Simulation summary

NaSnF2Br (space group P21/m), (010) surface, 8.1 Å film by HSE12s → calculated band gap 4.23 eV